Computed values

Formula	Space group	Theory	Voigt–Reuss–Hill shear modulus [GPa]	E_VRH [GPa]	Poisson's ratio (Voigt–Reuss–Hill average)	vL (polycrystal) [km s⁻¹]	vt (polycrystal) [km s⁻¹]	Debye temperature (elastic) [K]
GaAuS₂	Cc	PET-OMAD-S (machine-learned potential)	18.02	45.57	0.264	2.928	1.657	199.1